Formula	Space group	Case	Theory	WF [eV]
B6 Hf1 Ta1 Y1	#187	(22-41) facet	DFT-r2SCAN	3.9